Simulation summary

amorphous SiO2 slab bearing 4.1 OH per square nanometer of surface, band of the symmetric Si-Cl stretch of Cl bonded to Si (one mode per cell) at the reacting site after the step O-H* + SiCl4 → O-SiCl3* + HCl, in-plane cell area of 1.5 nm²; DFT (PBEsol) (remark: such values missed their lab check in r2SCAN+rVV10; one small patch, and a learned potential made the glass; another conformer than in r2SCAN+rVV10; the product may have lower forms; less sure, as it couples to atoms that were held); harmonic wavenumber 442 cm-1